compound	space group	case	theory	remark	result	measured
Sr3In2Ge4	C2/m	-	PBEsol	-	mean atomic volume 26 A^3/atom	-
TaRb<sub>3</sub>Se<sub>4</sub>	I-43m, #217	-	PET-OMat-S (machine-learned potential)	-	enthalpy of formation -1.1 eV/atom	-
AlTaNb	P6<sub>3</sub>/mmc, #194	-	PBEsol	-	elastic stiffness constant C<sub>33</sub> 383.4 GPa; elastic stiffness constant C<sub>44</sub> 50.45 GPa; Poisson's ratio ν<sub>H</sub> in the Hill approximation 0.333; polycrystalline longitudinal sound velocity 5.178 km s⁻¹; transverse elastic wave velocity in the polycrystal 2.591 km s⁻¹; Θ<sub>D</sub> (elastic) 338.1 K	-
C40 Al<sub>2</sub>W	-	under 6 GPa pressure	SG4	-	density of states N(E) averaged over approximately E<sub>F</sub> ± 0.2 eV 0.713 states/eV per atom	-
CoCu	C2	-	PBEsol	-	density ρ 9.350 g/cm³; average nearest-neighbor distance ⟨d<sub>NN</sub>⟩ 2.437 Å; lattice parameter a 8.635 Å; unit-cell parameter b 4.951 Å; lattice constant c 4.339 Å; conventional unit cell angle β 110.3 °	-
RuCoSi	P4/nmm	-	r2SCAN	-	net magnetic moment μ 0.5 Bohr magnetons per atom	-
Ni<sub>6</sub>TeSe<sub>7</sub>	Cm, #8	at the lattice parameters of Pd<sub>6</sub>TeSe<sub>7</sub>	HSE06	-	density of states N(E) averaged over approximately E<sub>F</sub> ± 0.4 eV 0.401 states/eV per atom	-
CH<sub>3</sub>SiNO	Pnma, #62	under 6 GPa pressure	rVV10	-	mean atomic volume 10 A^3/atom	-
KH	Fm-3m, #225	-	PBEsol	-	density ρ 1.514 g/cm³; average nearest-neighbor distance ⟨d<sub>NN</sub>⟩ 2.802 Å; lattice parameter a 5.604 Å; K-site bond length averaged over the 6 nearest neighbours 2.802 Å	density = 1.47 g/cm³ (298 K), a = 5.708 Å (fcc)
Fe<sub>3</sub>YSr<sub>2</sub>O<sub>9</sub>	P-3m1, #164	-	r2SCAN	-	enthalpy of formation -2.4 eV/atom	-
C16H15	P-1	at 1 GPa	HSE06+D3(BJ)	doubtful: the cell isn't fully relaxed	computed bandgap 1.6 eV	-
PtZrMg	P-62m, #189	-	PBEsol	-	enthalpy of formation -0.7 eV/atom	-
LaGeNbO6	P-31c	-	HSE06	-	enthalpy of formation -2.7 eV/atom	-
C20H16Br2	P-1	at 3 GPa	r2SCAN+D3(BJ)	doubtful	hole conductivity effective mass (directional harmonic mean) 2.469 m₀	-
Pd<sub>2</sub>AgY<sub>3</sub>Si<sub>2</sub>Ge	Amm2, #38	+3% [100] uniaxial strain	BLYP	-	density of states N(E) averaged over approximately E<sub>F</sub> ± 0.2 eV 0.591 states/eV per atom	-
SnGa<sub>6</sub>Ag	Cmmm, #65	ordered Cmmm structure	MACE-MPA-0 (machine-learned potential)	-	enthalpy of formation 0.0 eV/atom	-